First-principles data

Ru3NbY2 (#65); r2SCAN meta-GGA; plasma frequency: 4.57 eV; rms Fermi velocity: 7.20 ×10⁵ m/s; resistivity times mean free path: 17.5 ×10⁻¹⁶ Ω m²; lowest plasma frequency: 4.39 eV; highest plasma frequency: 4.81 eV; resistivity times mean free path along best axis: 15.9 ×10⁻¹⁶ Ω m²